AsNO in Cc by DFT (PBEsol) => volume 15.2 Å³ per atom